crystal  system  functional  remark  result
otherwise H-passivated Si(001)-2×1 surface with rebonded SB steps  reaction GeH3C4H9(g) → GeH2C4H9* + H* (dissociative adsorption) at two neighbouring rebonded atoms at a step's foot (bare Si and bare Si), 4.73 nm² simulation cell  RPBE//r2SCAN+rVV10  not checked against measurements  adsorption energy before reaction (negative if bound) 0.04 eV; reaction energy (from the separated reactants to the product) -2.04 eV
perovskite-structured CaZrO3  (110)-oriented film under +2% biaxial strain, Pnma phase, pseudocubic axes with a ≤ b  r2SCAN+rVV10  not checked against measurements  lattice constant a 3.991 Å; lattice constant b 3.991 Å; lattice constant c 4.079 Å; volume per formula unit 64.91 Å³; mean bond angle at the anions that join octahedra 145.3 degrees; largest deviation of a cell angle from 90° 2.6 degrees
hydroxylated α-Al2O3(0001), with 15.3 bridging OH per nm²  band of the bend of OH bonded to two Al (the highest in wavenumber of 4 such; one mode per cell) at the reacting site before the step O-H* + SiMe3Cl → O-SiMe3* + HCl, 1.4 nm² cell  r2SCAN+rVV10  not checked against measurements  infrared intensity (per cell, field normal to the surface) 12 km/mol
anatase TiO2 with 2 Te for Ti in 8 formula units  one quasi-random cell, stress-free, space group P-1  r2SCAN+rVV10  not checked against measurements  share of O in the valence band edge 0.80; share of Te in the valence band edge 0.15; share of Ti in the valence band edge 0.05; share of Ti in the conduction band edge 0.95; share of O in the conduction band edge 0.05
fcc Cu Σ13 (510)[001] symmetric tilt grain boundary containing C  1 solute atom per 0.98 nm²  r²SCAN  not checked against measurements  free-surface segregation energy from an interstitial site in bulk Cu (negative if bound) (solute left where the cleavage finds it) -1.08 eV
the reaction SiCl2CH3* → CH3* + SiCl2* on Si-terminated hexagonal MoSi2(10-11)  -  rev-vdW-DF2  this method missed its lab check  activation barrier from the adsorbed reactant 0.60 eV
Sc-substituted GaN in the layered hexagonal phase, kept flat, with Sc at 16.7% cation-site occupancy  film constrained in plane to the (0001) net of the wurtzite phase, equibiaxial strain 0%, alloy modeled by one Ga40Sc8N48 SQS  r2SCAN+rVV10  not checked against measurements  energy relative to the wurtzite film 449.0 meV per formula unit
single Rh adatom on the Rh_0.75Co_0.25 surface alloy on Rh(111) (alloyed in the top layer only)  -  PBEsol  the program warned about an electronic state; the added element's arrangement is assumed  distance to the nearest Co atom (at its lowest site) 2.27 Å; height above the clean surface's outermost atom (at its lowest site) 1.67 Å; Bader charge (at its lowest site) -0.07 e; magnitude of its Hirshfeld spin moment (at its lowest site) 1.00 μB
polar orthorhombic (Pca21) ZrO2 with Sc on 3.12% of the cation sites and Cl on 1.56% of the anion sites  stress-free, Zr31ScO63Cl SQS supercell, one configuration  r²SCAN  not checked against measurements  mean optical permittivity 5.05
clean RuAl(110) slab  C atom (in C8H12Pt; bonded to 2 H and Pt, and to Ru of the surface) of reacted Pt(MeCp)Me3 (split into C8H12Pt (on Al and Ru), CH3 (on Al and Ru) and H (on Ru)), areal coverage of 1.00 per square nanometer  PBEsol ΔSCF on r2SCAN+rVV10 geometries  its lab check passed, but had no case like this; other products may be lower  core-level C 1s binding energy (from the Fermi level, calibrated to one measured line) 283.55 eV
amorphous InGaZnO4 of low density (4.75 g/cm³)  O atom (bonded to 4 In; 2.49 Å from the defect) at an O vacancy holding two H (charge 0; as two H on metals; the missing O was bonded to 2 In and 1 Ga; nearest metals Ga at 1.9 Å, In at 2.3 Å, In at 2.3 Å, In at 3.5 Å and Zn at 4.0 Å)  HSE06 on r2SCAN geometries  such values missed their lab check; a learned potential made the glass; the sign means little, as η is near 1  quadrupole coupling C_Q of ¹⁷O 2.13 MHz
single Au atom on freestanding pristine monolayer 1H-NbS2  -  rev-vdW-DF2  not checked against measurements  barrier to pass through the sheet from where it lands 2.90 eV